Computed values

crystal, case, method, remark, energy of the proposed path's top above the adsorbed reactant [eV], "energy of the proposed path's top less that on the clean surface, both relative to the gas [eV]"
reaction Ni(tmeda)Cl2* → Ni(tmeda)Cl* + Cl* on Al/Ni-terminated NiAl(110) precovered with 6.1 Cl per nm², "1.64 nm² cell, tmeda: tetramethylethylenediamine", RPBE//rev-vdW-DF2, "the barrier may be too high, as the path starts above the reactants' lowest state; the layer rearranges into a higher form than its reference, and a lower one may exist; the search may have missed a lower arrangement of the layer; no saddle was found on the path; may be bound too weakly, as this method favours another spin", 1.29, 1.05